LAK on r²SCAN geometries run on reduced-density amorphous InGaZnO4 (ρ = 4.75 g cm⁻³), In atom (bonded to 5 O at 2.05 to 2.19 Å), quenched, defect-free, sample ID 1 (remark: such values missed their lab check, which had only other elements; a learned potential made the glass) finished: ¹¹⁵In nuclear quadrupole coupling constant (C_Q) = 326 MHz